m-ZrO$_{2}$(-111) surface without adsorbates, band of the antisymmetric deformation of CH3 bonded to Si (mixed with the antisymmetric deformation of CH3 bonded to N; 7 modes per cell) at the reacting site after the step SiMe3(NMe2) → SiMe3* + NMe2*, in-plane cell area of 1.3 nm²; r2SCAN+rVV10 (remark: the product may have lower forms); contrib. of named motion to band 79 %
alpha-alumina, Pt$_{Al}$, μ$_{tot}$(q = 0) = 1 μB, μ$_{tot}$(q = -1) = 2 μB; r2SCAN (remark: this method missed its lab check); charge-state transition level (0/-1) referenced to the VBM 4.02 eV; charge-state transition level (0/-1) under the CBM 3.13 eV
α-quartz silica in P3$_{2}$21, Hf$_{Si}$–Sn$_{Si}$, charge +1, spin 1/2, about C1 symmetry, nucleus: O with 1 Sn at 2.01 Å and 1 Hf at 2.28 Å, with the most spin; DD-PBE0 on HSE06 geometries; ¹⁷O hyperfine coupling (A$_{xx}$ + A$_{yy}$ + A$_{zz}$)/3 -57.4 MHz; uniaxial hyperfine constant b of the oxygen-17 nucleus (A∥ = a + 2b) -138 MHz; ¹⁷O C$_{Q}$ -14.5 MHz; site spin magnetisation (Voronoi-cell integration) 0.962 electrons
amorphous In-Ga-O with In:Ga = 2:1, O atom (bonded to 3 In and 1 Ga at 1.91 to 2.30 Å), pristine structure from quench run 6; LAK on r2SCAN geometries (remark: such values missed their lab check; a learned potential made the glass); ¹⁷O quadrupolar coupling constant C_Q -2.16 MHz